DFT results

Compound	System	Theory	Remark	E_a (from the adsorbed state) [eV]	E_TS relative to the separated reactants [eV]	Reverse barrier from the adsorbed products [eV]	Effective activation barrier E_eff (maximum height of any state above any preceding state, desorption included) [eV]
a-SiO₂ slab with a surface OH concentration of 4.1 per nm²	reaction O-H* + Ta(NMe2)5 → O-Ta(NMe2)4* + HNMe2 (first ligand exchange), simulation box cross-sectional area: 1.45 nm2	RPBE//r²SCAN+rVV10	r2SCAN+rVV10 missed its lab check on barriers; a barrierless path may exist; a lower path may exist; one patch of a glass that a learned potential made	0.02	0.53	0.22	0.53